Formula & System & Theory & Remark & Result \\
\hline
ZrO$_2$:Sm (12.5 cat%) in the monoclinic P21/c phase with compensating V_O on 3.12% of sites & cell and ions relaxed to zero stress, single Zr$_{28}$Sm$_4$O$_{62}$ SQS cell & GGA-PBEsol & not checked against measurements; a more distorted form of the stress-free polar phase is lower & ΔE vs. Pca2_1 -35.0 meV per formula unit \\
gaseous CuH(acac)⁻ & singlet, anion of: (acetylacetonato)hydridocopper & ωB97X-D3(BJ) & - & Hirshfeld charge of the copper atom 0.02 e; Hirshfeld charge on the terminal H atom bonded to the central Cu -0.33 e; net Hirshfeld charge on the acetylacetonato ligand -0.69 e \\
a-AlN & reaction Al-N + H2 → Al-H + H-N of one molecule with one Al-N bond, at one 2.06 Å bond picked as typical, with the attacked Al bonded to 4 N, and the leaving N to 5 Al at angles of 90°, 96°, 110° and 154° to the bond & r2SCAN+rVV10 & this method missed its lab check on reaction energies; a learned potential made the glass; other bonds change too; the search is unsure in glasses with a metal; the molecule falls apart with no barrier; includes a lasting rearrangement of the glass & free energy change of the reaction at 25 °C with every gaseous species at 1 bar 2.05 eV; free energy change of the reaction at 400 °C with every gaseous species at 1 bar 2.58 eV; free energy change of the reaction at 900 °C with every gaseous species at 1 bar 3.31 eV \\
gas-phase dissociation SnCpCl3⁺ → SnCl3 + Cp⁺ & - & ωB97M-V//ωB97X-D3(BJ) & not checked against measurements & dissociation energy (T = 0 K) 2.00 eV \\
restructured pre-fluorinated monoclinic ZrO$_2$($\bar{1}$11) carrying F, following adsorption of 1.5 HF molecules per nm² & cell area 1.33 nm² & HSE06//r2SCAN+rVV10 & - & modification-induced vacuum level shift, measured against the potential deep inside the slab -0.05 eV \\
diffusion of the Si vacancy in bulk CoSi2 & - & r2SCAN meta-GGA & this method missed its lab check & E$_{mig}$ 1.91 eV \\
c-BN & complex of a B vacancy and a N vacancy, charge -1, spin 1/2, about Cs symmetry, nucleus: N with 3 B at 1.47 to 1.49 Å, 2.74 Å from the atom with the most spin, mean of 2 alike & HSE06 hybrid DFT & - & isotropic part of the nitrogen-14 hyperfine tensor 12.7 MHz; axial part b of the ¹⁴N hyperfine interaction (A∥ = a$_{iso}$ + 2b) 5.28 MHz; ¹⁴N NQCC -2.36 MHz; nuclear quadrupole coupling asymmetry η 0.04; spin density integrated over the atom's Voronoi cell 0.094 electrons; PAW-sphere s spin population of the atom 0.005 electrons \\
Mo_2/SiO$_2$(101) (α-cristobalite, 4.9 Si-H nm⁻²) & prior to any reaction with the substrate & HSE06+D3(BJ)//r2SCAN+rVV10 & the same calculation in r2SCAN+rVV10 missed its lab check; rests on an intact structure that is metastable against reacting with the surface & energy of the heaped or upright form less the flat-lying form 0.09 eV \\